Simulation summary

clean Si(001)-2×1, calculated in a cell of four dimers, reaction SiH2Cl2(g) → SiH2Cl* + Cl* (dissociative adsorption; the two halves go to facing atoms of two dimer rows) at whichever two nearby dimer atoms give the lowest path (bare Si and bare Si), 1.18 nm² cell / rev-vdW-DF2//r2SCAN+rVV10 (remark: not checked against measurements; a state with two lone dangling bonds may have a lower, spin-polarized form; its electronic state is in doubt) / reaction energy ΔE, separated reactants → product: -1.71 eV
clean (110) surface of tungsten, reaction MoOF4 → MoF4* + O* at a full inhibitor layer of (dimethylamino)trimethylsilane (bound by SiMe3(NMe2) → SiC5H14N* + ½ H2; 2.0 per nm²), less one molecule per cell,, 1.48 nm² cell / rev-vdW-DF2//r2SCAN+rVV10 (remark: not checked against measurements) / ΔE_rxn (separated reactants → adsorbed products): -4.70 eV
α-AlF3(01-12), 5c site, ligand transfer F* + SiHCl(CH3)2 → Cl* + SiHF(CH3)2, which hands Cl to a top Al atom (originally bonded to 5 F), 1.92 nm² cell / r2SCAN+rVV10 (remark: not checked against measurements; the ligand ends on another atom) / reaction energy at infinite separation of both reactants and products: -0.04 eV / energy change on desorption of the gaseous product: 0.91 eV
the reaction SiBr4* → SiBr3* + Br* on Si-terminated Mo3Si(110) / r2SCAN+rVV10//rev-vdW-DF2 (remark: not checked against measurements) / energy of reaction with all species adsorbed separately: -1.47 eV
Rh(CH2CHCH2)2(CH2CHCH)* fragmentation step giving Rh(CH2CHCH2)2* + CH2CHCH* on a RhAl(110) slab with an Al/Rh mixed termination / r2SCAN+rVV10//rev-vdW-DF2 (remark: this method puts whole depositions too far uphill) / energy of reaction with all species adsorbed separately: -0.38 eV
N loss from TaNBr2* to give TaBr2* and N* on N-terminated ε-TaN(10-11) / optB88-vdW//rev-vdW-DF2 (remark: this method puts whole depositions too far uphill) / energy of reaction with all species adsorbed separately: 1.20 eV
dissociation of adsorbed cyclo[C(CHCH2)CH(O)CHCHCHCH] into cyclo[C(CHCH)CH(O)CHCHCHCH]* and H* on Ru(10-15) / optB88-vdW//rev-vdW-DF2 (remark: not checked against measurements) / energy of reaction with all species adsorbed separately: 0.17 eV
surface reaction Ti(CH3CH(CH3)O)(NH)(ads) + H(ads) → Ti(NH)(ads) + CH3CH(CH3)OH(ads) on N/Ti-terminated TiN(100) / r2SCAN+rVV10//rev-vdW-DF2 (remark: this method puts whole depositions too far uphill) / energy of reaction with all species adsorbed separately: 2.17 eV
dissociation of adsorbed CH2CH into C2H2* and H* on Si-terminated t-WSi2(112) (tetragonal) / optB88-vdW//rev-vdW-DF2 (remark: not checked against measurements) / energy of reaction with all species adsorbed separately: 0.04 eV
reaction AlCpCl* → Al(Cp)* + Cl* on Al-terminated Al3Ta(110) / rev-vdW-DF2 (remark: this method puts whole depositions too far uphill) / energy of reaction with all species adsorbed separately: 0.38 eV
dissociation of SiH2N(C(CH3)(NCH3))(CH3)* into Me-amd* and SiH2* on Ni/Si-terminated NiSi(111), Me-amd: N,N'-dimethylacetamidinate / rev-vdW-DF2 (remark: not checked against measurements) / energy of reaction with all species adsorbed separately: -0.07 eV
bond scission of adsorbed CH3C(C)CH3 that gives CH3C(C)CH2* and H* on molybdenum (110) / rev-vdW-DF2 (remark: not checked against measurements) / energy of reaction with all species adsorbed separately: -0.69 eV